Simulation summary

* B2AsSb (R3m, #160): evGW0@r2SCAN theoretical smallest direct gap 2.261 eV